binary-encounter-Bethe (BEB) theory on G0W0 levels//ωB97X-D3(BJ) gives gaseous NCl3 (name: nitrogen trichloride) (remark: not checked against measurements) an electron-impact ionization rate coefficient (Maxwellian electrons, kT = 2 eV) of 2e-16 m³/s, an electron-impact ionization rate coefficient (Maxwellian electrons, kT = 3 eV) of 2e-15 m³/s, an electron-impact ionization rate coefficient (Maxwellian electrons, kT = 5 eV) of 1.4e-14 m³/s and an electron-impact ionization rate coefficient (Maxwellian electrons, kT = 10 eV) of 7.9e-14 m³/s. rev-vdW-DF2 predicts that the reaction Al(CH3CH(CH2)CH3)(acac)* → Al(acac)* + CH3CH(CH2)CH3* on Al-terminated Ni2Al3(10-11) (acac: acetylacetonate) (remark: this method missed its lab check) has an activation barrier from the adsorbed reactant of 1.14 eV. DD-PBE0 on HSE06 geometries gives the Ta–Zn complex (Ta<sub>Sn</sub>–Zn<sub>Sn</sub>) in rutile SnO<sub>2</sub> (space group P4<sub>2</sub>/mnm, tetragonal) (charge 0, spin 1/2, about Cs symmetry, nucleus: Ta with 6 O at 1.86 to 2.09 Å, part of the defect, 4.92 Å from the atom with the most spin) (remark: transition-metal guests' couplings missed their lab check; the isotropic part lacks core polarization) an axial ¹⁸¹Ta hyperfine coupling b (A∥ = a + 2b) of 0.08 MHz. HSE06-D3(BJ)//r2SCAN+rVV10 gives the etch step (*Ge)GeF3 + Br(g) → *Ge• + GeBrF3(g) (Br• breaking the last Ge-Ge back bond; once the site has reacted with 2 F2) on Ge(110) covered by 1 ML F (one per top Ge atom) (1.36 nm² cell) (remark: not checked against measurements; without the halogen atom's spin-orbit coupling) an adsorption energy before reaction (negative if bound) of -0.16 eV. DFT-PBEsol gives randomly distributed Zr_Al substitutional defects in NiAl (space group Pm-3m, cubic) (11.8 per 100 lattice sites, or 24% of the Al sites) a shortest distance from Zr to the nearest Zr of 2.90 Å, a shortest distance from Zr to the nearest Al of 2.76 Å, a shortest distance from Zr to the nearest Ni of 2.38 Å, a shortest distance from Al to the nearest Al of 2.71 Å, a shortest distance from Al to the nearest Ni of 2.25 Å and a shortest distance from Ni to the nearest Ni of 2.43 Å. PBE0-D3(BJ)/SMD//B3LYP-D4 gives neutral hydrolysis in water of the Si–C linkage in SiF<sub>3</sub>–C<sub>6</sub>H<sub>5</sub> (cluster model of a low-k film as made or after plasma exposure) (3 further explicit waters, in pure water, associative path) (remark: this method missed its lab check) a Gibbs energy of the reactant complex relative to the separated reactants (25 °C) of 23.0 kJ/mol, a Gibbs energy of the first transition state relative to the separated reactants (Si-O forms, 25 °C) of 30.8 kJ/mol, a Gibbs energy of the intermediate relative to the separated reactants (adduct, 25 °C) of 19.0 kJ/mol, a Gibbs energy of the second transition state relative to the separated reactants (Si-C breaks and 3 H transfers, 25 °C) of 116.1 kJ/mol and a Gibbs energy of the product complex relative to the separated reactants (25 °C) of -69.8 kJ/mol. optB88-vdW//rev-vdW-DF2 predicts that SiCl<sub>3</sub>OC(CH<sub>3</sub>)(CHC(CH<sub>3</sub>)(O))* → SiCl<sub>2</sub>OC(CH<sub>3</sub>)(CHC(CH<sub>3</sub>)(O))* + Cl* on Co/Si-terminated CoSi<sub>2</sub>(110) (remark: the same calculation in rev-vdW-DF2 missed its lab check; a lower, chelated state may have been missed; DFT didn't follow the whole path) has an activation barrier from the adsorbed reactant of 0.53 eV. r2SCAN molecular dynamics predicts that one impact of a neutral 5 eV F atom on bare W(110) (incident along the normal, on a line that passes 0.87 Å from W at the top and 0.84 Å from W 2.1 Å below the top, slab at 0 K, depths below the host's highest atom, negative above it) (remark: one trajectory, not a mean) has a kinetic energy of the projectile (at 39 fs) of 8.01 eV, a kinetic energy of the projectile (at 46 fs) of 7.92 eV, a kinetic energy of the projectile (at 75.8 fs) of 6.83 eV, a kinetic energy of the projectile (at 106.2 fs) of 7.26 eV, a kinetic energy of the projectile (at 138.7 fs) of 5.49 eV and a kinetic energy of the projectile (at 177.8 fs) of 2.85 eV. HSE06 + transition-state theory with r2SCAN prefactors gives H interstitial in amorphous In-Si-O (In:Si = 5:1) (mean over samples) (remark: a learned potential made the glass; the activation energy is too high, to judge by measurements on In-Ga-Zn oxides) a log10 of the defect's diffusivity in cm²/s (at 100 °C, Fermi level at the conduction band minimum, with trapping at charge -1) of -19.2, a log10 of the defect's diffusivity in cm²/s (at 200 °C, Fermi level at the conduction band minimum, with trapping at charge -1) of -15.4, a log10 of the defect's diffusivity in cm²/s (at 300 °C, Fermi level at the conduction band minimum, with trapping at charge -1) of -13.0 and a log10 of the defect's diffusivity in cm²/s (at 400 °C, Fermi level at the conduction band minimum, with trapping at charge -1) of -11.2. DFT-PBEsol gives the RuAl(110)-supported Bi_3 cluster (bare support) (unreacted with the surface) (remark: the same calculation in r2SCAN+rVV10 missed its lab check; the heaped form may be barely stable, or a saddle) an energy of the heaped or upright form less the flat-lying form of 2.81 eV. r2SCAN on r2SCAN+rVV10 geometries gives an unsupported (100) nanosheet comprising 6 cationic layers of orthorhombic Pbcn-ZrO<sub>2</sub> (indexed on a 5.0 × 5.6 × 5.2 Å cell, bare) (remark: not checked against measurements; the Pbcn crystal isn't quite a minimum; it may have no barrier to the lower form; only metastable) a magnitude of the difference between its faces' vacuum levels of 0.00 eV. r2SCAN ΔSCF on r2SCAN+rVV10 geometries gives an N atom (in C6H18N3Zr; bonded to 2 C and Zr, and to Ga of the surface) of the adsorbed product of the step O-H* + Zr(NMe2)4 → O-Zr(NMe2)3* + HNMe2 on hydroxylated β-Ga2O3(010), with 5.8 terminal OH and 5.8 bridging OH per nm² (coverage 0.73 per nm²) (remark: not checked against measurements; the product may have lower forms) a core-level N 1s binding-energy shift (relative to N bonded to 2 C and Zr in gaseous Zr(NMe2)4) of -0.20 eV, an initial-state part of the N 1s shift (relative to N bonded to 2 C and Zr in gaseous Zr(NMe2)4) of 0.80 eV and a final-state (screening) part of the N 1s shift (relative to N bonded to 2 C and Zr in gaseous Zr(NMe2)4) of -1.00 eV. DD-r2SCAN + one-dimensional multiphonon theory with HSE06 coupling predicts that P on N's site next to interstitial F in wurtzite GaN (space group P63mc) (net spin 0 μB at charge +3 and 1 μB at charge +2, in a metastable form at charge +3) (remark: it has rearranged away from the named sites; one charge is never the lowest (negative U); the repulsion is overstated; such values missed their lab check badly, and real capture can be far faster) has a direct multiphonon capture cross-section at 300 K (hole capture at charge +2) of 1.1e-19 cm². DFT-r2SCAN predicts that Ni diffusing by the vacancy mechanism in OsAl (space group Pm-3m, cubic) (on Os's site, paired with a vacancy of Os) (remark: this method missed its lab check; an upper bound) has an activation energy of diffusion at a fixed vacancy concentration of 2.87 eV. HSE06 on r2SCAN geometries gives an H atom (of a hydroxyl; nearest O at 0.983 and 1.84 Å; its O has In at 2.29 Å (which has 6 O), In at 2.38 Å (5 O), In at 2.41 Å (6 O)) at interstitial H (charge -1; as a hydroxyl; nearest metals Ga at 2.3 Å, In at 2.8 Å, In at 2.8 Å, In at 2.9 Å and Ga at 2.9 Å) in amorphous In-Ga-Zn oxide (In:Ga:Zn = 2:3:1) (remark: such values missed their lab check, which had only other elements; a learned potential made the glass; metals trap two of the electrons, and in HSE06 such forms are almost never as stable as charge +1; includes a lasting rearrangement of the glass) a quadrupole coupling C_Q of ²H of 0.236 MHz and a field-gradient asymmetry η of 0.04. HSE06//r2SCAN+rVV10 predicts that the reaction HF(g) → F(surface) + 1/2 H2(g) on Si(111), each top Si atom capped by one F, after adsorption of 5.2 F nm⁻² (1.15 nm² cell) (remark: r2SCAN+rVV10 missed its lab check on metals; a rebuilt layer, which a real surface needn't reach) has a mean reaction energy (from zero up to this coverage) of -0.84 eV. DFT-HSE06 gives Zn at the Si position in zinc-blende SiGe (space group F-43m, cubic) (an ordered alloy, charge 0, spin 1, about C3v symmetry, nucleus: Si with 4 Ge at 2.40 Å, 6.04 Å from the atom with the most spin, mean of 6 alike) (remark: probably depends on the cell's size; the isotropic part lacks core polarization) a principal ²⁹Si hyperfine value (smallest in size) of 0.07 MHz, a principal ²⁹Si hyperfine value (middle in size) of 0.27 MHz and a principal ²⁹Si hyperfine value (largest in size) of -3.19 MHz. LAK on r2SCAN geometries gives an O atom (bonded to 4 In; 3.06 Å from the defect) at an O vacancy holding two H (charge +2; as one H on metal and a hydroxyl; the missing O was bonded to 3 In and 1 Zn; nearest metals In at 2.1 Å, In at 2.1 Å, In at 2.6 Å, Zn at 2.9 Å and In at 3.2 Å) in amorphous In-Zn oxide (In:Zn = 2:1) (remark: such values missed their lab check; a learned potential made the glass; the sign means little, as η is near 1) a quadrupole coupling C_Q of ¹⁷O of 1.86 MHz. ωB97X-D3(BJ) gives gaseous Ta((CH3)3CNH)Br4 a dipole moment of 4.80 D. transition-state theory on r2SCAN+rVV10 gives a single Sn adatom at an A step (with a square microfacet) of Ir(111) (remark: this method missed its lab check on barriers; only a scale, as the barrier is under 3 kT) a rate per path of descending the step by a hop (400 °C) of 1.1e+11 s⁻¹. RPBE//r2SCAN+rVV10 gives the reaction O-Ga(NMe2)2* + H2O → O-Ga(NMe2)(OH)* + HNMe2 (co-reactant's ligand exchange; following O-H* + Ga(NMe2)3 → O-Ga(NMe2)2* + HNMe2; the grafted Ga is bonded to two O of the surface) on hydroxylated cubic bixbyite In<sub>2</sub>O<sub>3</sub>(111) with 3.4 bridging OH groups per nm² (1.78 nm² cell) (remark: r2SCAN+rVV10 missed its lab check on barriers; a higher saddle may lie on the way; the barrier may be largely the molecule's release from another site) an activation barrier (from the adsorbed state) of 1.42 eV, a transition-state energy (relative to the separated reactants) of 0.83 eV and a reverse barrier (from the adsorbed products) of 1.01 eV. DFT-HSE06 predicts that a pair made of vanadium at the Si position and a H interstitial defect in 4H-SiC (4H polytype, charge 0, spin 1, on the quasi-cubic site of Si, about Cs symmetry, nucleus: Si with 4 C at 1.85 to 1.93 Å, 2.76 Å from the atom with the most spin) (remark: the isotropic part lacks core polarization) has a principal ²⁹Si hyperfine value (smallest in size) of -18.5 MHz, a principal ²⁹Si hyperfine value (middle in size) of -19.2 MHz and a principal ²⁹Si hyperfine value (largest in size) of -21.4 MHz. r2SCAN+rVV10 gives a single Na adatom on monolayer WSe2 a distance to the nearest Se atom (at its lowest site) of 2.91 Å, a height above the clean surface's outermost atom (at its lowest site) of 2.21 Å, a Bader charge (at its lowest site) of 0.77 e and a magnitude of its Hirshfeld spin moment (at its lowest site) of 0.17 μB. DFT-r2SCAN predicts that diffusion of interstitial Cr in HfO<sub>2</sub> (space group Pca2<sub>1</sub>, orthorhombic) (path: the lowest for long-range travel along one line, charge 0) (remark: a change of spin could lower the barrier; not checked against measurements) has a migration barrier of 2.31 eV and a migration volume (positive if pressure raises the barrier) of 5.7 Å³. ωB97M-V//r2SCAN+rVV10 gives the reaction O-H* + (O)2SiHCl* → (O)3SiH* + HCl (later ligand exchange; following O-H* + SiHCl3 → O-SiHCl2* + HCl and then O-H* + O-SiHCl2* → (O)2SiHCl* + HCl; the grafted Si is bonded to two O of the surface) on hydroxyl-covered α-Al<sub>2</sub>O<sub>3</sub>(0001) surface bearing 15.3 bridging OH groups nm⁻² (1.37 nm² cell) (remark: r2SCAN+rVV10 missed its lab check on barriers; the saddle covers only part of the step) an activation barrier (largest rise from a minimum to a saddle) of 0.79 eV and an overall barrier (largest rise from any state to a later one, desorption included) of 0.88 eV. optB88-vdW//rev-vdW-DF2 gives ZrI on aluminum-terminated D0₂₃-structured ZrAl<sub>3</sub>(110) (remark: the same calculation in rev-vdW-DF2 missed its lab check) a formation energy (against Zr(s), HI(g) and H2(g)) of -2.13 eV. rev-vdW-DF2 predicts that the Ge adatom defect in free-standing monolayer MoSe<sub>2</sub> (2H phase) (remark: such values missed their lab check) has a transition level above valence band (+2/+1) of -0.05 eV, a transition level below conduction band (+2/+1) of 1.54 eV, a transition level relative to the vacuum level (+2/+1) of -5.58 eV, a transition level above valence band (+1/0) of 0.60 eV, a transition level below conduction band (+1/0) of 0.89 eV and a transition level relative to the vacuum level (+1/0) of -4.93 eV. DFT-HSE06 gives interstitial C near the interface of Al2O3 on 4H-SiC(0001) (4.0 Å into the amorphous Al2O3 from interface 2, the C face, (000-1), of 4H-SiC against Al2O3, bonded to 1 Al + 2 O at charge +2, bonded to 5 Al at charge -4) (remark: one site in one model; a metastable level; includes a wider rearrangement of the stack; not converged with the cell's size; this method missed its lab check) a transition level above valence band of 4H-SiC (+1/0) of 0.61 eV, a transition level below conduction band of 4H-SiC (+1/0) of 2.53 eV, a transition level above valence band of amorphous Al2O3 (+1/0) of 2.68 eV and a transition level below conduction band of amorphous Al2O3 (+1/0) of 2.75 eV. DFT-r2SCAN gives the Y–Zr complex (Y<sub>La</sub>–Zr<sub>La</sub>) in hexagonal La<sub>2</sub>O<sub>3</sub> (space group P-3m1, trigonal) (in its lowest form at each charge) (remark: its two charges lie on unlike sites or axes; not checked against measurements) a transition level above valence band (+1/-1) of 3.98 eV, a pressure coefficient of the transition level's height above the valence band (+1/-1) of 7 meV/GPa and a pressure coefficient of the transition level's depth below the conduction band (+1/-1) of -5 meV/GPa. r2SCAN molecular dynamics gives one impact of a neutral 50 eV Ar atom on bare α-quartz SiO2(0001), closed by siloxane bridges (incident along the normal, aimed at a point 0.1 Å from the highest Si atom, on a line that passes 1.57 Å from O at the top and 1.51 Å from O 0.1 Å below the top, slab at 0 K, depths below the host's highest atom, negative above it) (remark: one trajectory, not a mean) a depth of the projectile (at 44.2 fs) of -0.93 Å, a depth of the projectile (at 63.8 fs) of -1.57 Å and a depth of the projectile (at 81.6 fs) of -2.16 Å. PBEsol on rescaled r2SCAN geometries predicts that one carbon atom introduced into the amorphous Ta<sub>4</sub>N structure (in one cell, at the most stable site, with nearby atoms Ta 2.14, Ta 2.16, Ta 2.21, Ta 2.24, Ta 2.27, Ta 2.30 Å away, without zero-point energy) (remark: not checked against measurements; the glass itself settled at a site, which makes this unsure; a learned potential made the glass) has a solution energy at the most stable site (per atom, from diamond) of -1.67 eV. ωB97M-V/SMD//B3LYP-D4 gives the fourth transition state in the aqueous cleavage of the Si-O bond of Si(NH2)2(OH)-OSiH3 (a cluster model of silicon oxynitride) by H3PO4 with H3O⁺ (3 further explicit waters, etchant at 1 mol/L, its parts already together, associative path; at this point: H transfer) a Si-O Wiberg bond order (bond to the leaving group) of 0.75, an intrinsic atomic orbital charge on the central Si of 1.86 e and an intrinsic atomic orbital charge on the leaving O of -1.01 e.